First-principles data

r²SCAN gives cubic Kr [Fm-3m] a calculated minimum direct band gap of 8.065 eV. Experiment gives Kr (solid, Fm-3m) a band gap of 11.7 eV (20 K, optical absorption).
GGA-PBEsol predicts that tetragonal InGaTe2 [I4cm] has a ΔEf of -0.3 eV atom⁻¹.